DFT results

CsSrCl3 (cesium strontium chloride) (space group Cm), -1.5% uniaxial strain along [100] / optB88-vdW (remark: doubtful) / directional harmonic mean hole mass ⟨1/m_h*⟩⁻¹ 2.111 m_e / elastic strain energy 0.600 meV per atom / longitudinal stress in uniaxial tension (+) or compression (−) -0.353 GPa